Y$_{8}$AsP$_{3}$Te$_{4}$ (R$\bar{3}$m, No. 166), substitutional La impurity at the Y site (next to 1 As, 2 P and 3 Te), 1 in 16; r2SCAN; lattice parameter a: 8.316 Å; length of lattice vector c: 21.27 Å; average bond length at the dopant site (6 nearest neighbors): 3.068 Å; volume change per atom: 1.179 %
Mn$_{2}$GeI$_{6}$ (P$\bar{3}$1m, No. 162), neutral Mn-on-I antisite defect, 27-atom cell, from the pure elements; r²SCAN+rVV10 (remark: not the ground state); energy of formation: 3.08 eV
ZnPb$_{3}$S$_{4}$ (Pm$\bar{3}$m, No. 221); WC; DOS near E$_{F}$ (about ±0.4 eV): 0.189 states/eV per atom
CaCu$_{4}$In$_{8}$ (C2/m, No. 12), neutral missing Cu atom, 26-atom cell, from the pure elements; r²SCAN+SOC (remark: doubtful: it includes the strain energy of another functional's geometry); energy of formation: -0.19 eV
Y$_{5}$RuIr$_{4}$ (P4/mmm, No. 123), (101) slab, 13.3 Å film; GAM (remark: doubtful: it includes the strain energy of another functional's geometry); specific surface energy: 2.11 J/m²
Y2Pt2Bi (P4/mbm), (100) surface, 15.8 Å film; r2SCAN; specific surface energy: 1.21 J/m²
PdBr$_{3}$ (C2/m, No. 12), 2D form, 3 layers; optB88-vdW (remark: doubtful: the cells may differ in a second way, such as a distortion that only some of them made, so their differences needn't come from the stated change); energy of cleavage: 0.37 J/m²
CaScBi$_{2}$ (R$\bar{3}$m, No. 166); N12; DOS near E$_{F}$ (about ±0.2 eV): 0.524 states/eV per atom; average Fermi velocity: 4.344 10⁵ m/s
Zr2Ti2Cr3N7 (R3m), S substituting for N (site 4 of 7), 14.3% S; r2SCAN; DOS near E$_{F}$ (about ±0.4 eV): 0.351 states/eV per atom; spin polarization around the Fermi energy: 2.07 %; total magnetization of the cell: 7.41 μB; maximum local spin moment: 2.562 μB
Ba$_{3}$SrMg$_{4}$ (P4/mmm, No. 123), neutral missing Mg atom (8-fold site), 32-atom cell, from the pure elements; HSE06 (remark: doubtful: it includes the strain energy of another functional's geometry); energy of formation: 0.50 eV
Ti$_{2}$Nb (I4/mmm, No. 139), (001) slab, 8.7 Å film; LDA (remark: doubtful: it includes the strain energy of another functional's geometry); specific surface energy: 1.88 J/m²
zirconium trisulphide (P2$_{1}$/m, No. 11); r²SCAN+D3(BJ); avg. interlayer spacing: 8.910 Å
Co$_{2}$Ga$_{3}$ (P$\bar{3}$m1, No. 164), substitutional Hg impurity at the Ga site (11-fold site), 16.7% Hg; HSE12s; DOS near E$_{F}$ (about ±0.4 eV): 0.270 states/eV per atom
rock-salt gallium mononitride, substitutional Au impurity at the Ga site, 1 in 16; MN12-SX; computed largest energy gap near the Fermi level: 1.228 eV; computed E$_{gap}$ (HOMO-LUMO): 1.228 eV [measured: undoped GaN (hexagonal): band gap 3.4 eV (298 K, direct, approximate)]
ZnTeMoO$_{6}$ (P2$_{1}$2$_{1}$2, No. 18), 2D form, 2 layers; HSE06+D3; IP: 8.72 eV
Ag$_{2}$CdP$_{2}$S$_{6}$ (C2/c, No. 15); rVV10; effective mass of electrons: 0.24 m0
NaAcFeH$_{6}$ (P3m1, No. 156), neutral missing H atom (site 2 of 2), 27-atom cell; r2SCAN (remark: doubtful); maximum local spin moment: 0.409 μB
La$_{2}$BiO$_{2}$ (I4/mmm, No. 139), substitutional Y impurity at the Bi site, 1 in 5; AM05; DOS near E$_{F}$ (about ±0.4 eV): 0.228 states/eV per atom
LiCoSO$_{4}$F (P$\bar{1}$, No. 2); PBEsol+DMFT; max. long-lived d moment (PM state): 2.895 μB; largest instantaneous d-electron local moment: 2.914 μB
C15 TaCr$_{2}$, substitutional Au impurity at the Cr site, 1 in 16; r2SCAN; lattice parameter a: 6.934 Å; average bond length at the dopant site (6 nearest neighbors): 2.584 Å; volume change per atom: 1.729 %
Mn$_{2}$Co$_{3}$Al (Cmmm, No. 65); r2SCAN; net spin moment: 1.35 μ_B/atom
Mg3V2O8 (Cmce), Ti substituting for Mg (site 2 of 2), 1 in 6; HSE06; lattice parameter a: 6.051 Å; b lattice parameter: 11.50 Å; length of lattice vector c: 8.250 Å; average bond length at the dopant site (6 nearest neighbors): 1.979 Å; volume change per atom: 0.418 %
InAl$_{5}$AsSb$_{5}$ (P3m1, No. 156), substitutional Cd impurity at the Al site (site 1 of 5), 1 in 20; AM05 (remark: doubtful); total magnetization of the cell: 0.000 μB; maximum local spin moment: 0.000 μB
Hf$_{3}$TiC$_{2}$N$_{2}$ (P4/mmm, No. 123), neutral N-on-C antisite defect (next to 6 Hf), 32-atom cell, from the pure elements; r²SCAN+SOC; energy of formation: -1.58 eV
trigonal Se (P3121); HSE06; computed largest energy gap near the Fermi level: 1.566 eV; computed E$_{gap}$ (HOMO-LUMO): 1.566 eV [measured: band gap 1.8 eV (298 K)]
elemental rubidium, thin film exposing the (001) face, about 11 Å thick, with In for the outermost Rb; MS-B86bl; E$_{vac}$ − E$_{F}$: 1.92 eV
Ti$_{3}$Ir$_{2}$NiInAl$_{2}$ (Amm2, No. 38); r2SCAN; DOS near E$_{F}$ (about ±0.2 eV): 0.240 states/eV per atom
Rh$_{12}$CoNi$_{3}$ (P4/mmm, No. 123), substitutional Ir impurity at the Rh site (site 1 of 5), 8.33% Ir; r²SCAN+rVV10; DOS near E$_{F}$ (about ±0.4 eV): 1.096 states/eV per atom; spin polarization around the Fermi energy: -19.76 %; maximum local spin moment: 2.102 μB
tricalcium tungstate (R$\bar{3}$, No. 148), substitutional Br impurity at the O site (site 2 of 2), 1 in 24; PBEsol; substitutional energy: 3.56 eV
Ba$_{3}$Ag$_{2}$Sn$_{2}$ (C2/m, No. 12), (010) slab, 12.4 Å film; HSE12; computed bandgap: 0.00 eV
Rb2CdSnCl6 (R-3), (10-10) surface, 6.6 Å film; TASK; IP: 5.83 eV
Na10AsPO8Te2 (P-4m2); HSE06; mixing enthalpy with respect to P4/nmm Na$_{5}$PO$_{4}$Te and P4/nmm Na$_{5}$AsO$_{4}$Te: 0.687 meV atom⁻¹